Formula; Symmetry; System; Theory; Remark; Result
Ti3SiC2; P6_3/mmc; Mg_i center; r²SCAN; "not checked against measurements; a lower, disordered structure isn't counted; it pushes an atom of Si off its site"; dissolution energy of Mg, referenced to bulk Mg 2.44 eV
WC; P-6m2; Au_C center, rich limits from the elemental reference phases or the onset of spontaneous vacancy formation, neglecting secondary compound phases; r²SCAN; not checked against measurements; "dissolution energy of Au from bulk Au (W-rich) 9.51 eV; dissolution energy of Au from bulk Au (C-rich) 9.97 eV"